DFT results

compound	symmetry	functional	pressure coefficient of the band gap dE_g/dP [meV/GPa]	theoretical volume deformation potential of the band gap a_V [eV]	theoretical slope of the minimum direct gap vs. ln(V/V_0) [eV]	bulk modulus −V(∂P/∂V) [GPa]
SrAu2O4	I41/a	r²SCAN	14.7	-1.54	-1.82	105
In2SbP	No. 115	r2SCAN+rVV10	67.2	-3.76	-3.76	56.0